Calculated properties

ωB97M-V//ωB97X-D3(BJ) predicts that the gas-phase dissociative ionization e⁻ + ZrPhCl3 → ZrPhCl2⁺ (rearranged) + Cl + 2 e⁻ (remark: not checked against measurements) has a thermochemical threshold energy at 0 K of 11.77 eV.